Simulation summary

Compound	System	Functional	Shortest bond from adsorbate N to surface Ru [Å]	N-H bond length within the adsorbate [Å]
NH3 on Ru(0001) with 6.9 preadsorbed CH3 per nm²	slab area 1.02 × 10⁻¹⁴ cm² per cell	rev-vdW-DF2	2.22	1.02